Calculated properties

Within r2SCAN+D3(BJ), Sn_Ge (4-fold site) in Sr2MgAu4Ge3 (C222) (site fraction 1/9) is found to have a substitution energy E_sub of -0.4 eV.
Y2VAsO8 (I-4m2) was studied in DFT-PBEsol, where its CBM effective mass equals 2.13 m₀.
Within DFT-r2SCAN, GdTi2Ir2 (Fmmm) is found to have an isotropic aggregate VP of 4.273 km/s, a speed of sound (shear waves, polycrystal) of 1.791 km/s and a θD from elastic constants of 224.7 K.
Cd_Mn in Heusler MnCo2Ge (site fraction 1/8) was studied in PET-OMat-S (machine-learned potential), where its substitution energy E_sub equals 2.1 eV.
ScSi (Pnma) was studied in PET-MAD-S 1.6 (machine-learned potential), where its cell volume per atom equals 18 A^3/atom.
Within AM05, As_O (5-fold site) in Ba3V2O8 (R-3m) (site fraction 1/16) (remark: doubtful: it includes the strain energy of another functional's geometry) is found to have a substitution energy E_sub of 6.9 eV.
BaCF (C2/m) was studied in PET-MAD-S 1.6 (machine-learned potential), where its softest optical mode frequency at q = 0 (negative if unstable) equals 61.06 cm⁻¹.
Within DFT-r2SCAN, vanadium on the Si site in SiN2 (Pa-3) (site fraction 1/16) is found to have a unit cell dimension a of 4.463 angstrom, a doped-site bond distance d_avg, averaged over the 6 nearest neighbours of 1.978 angstrom and a per-atom volume change ΔV/V0 of 1.529 %.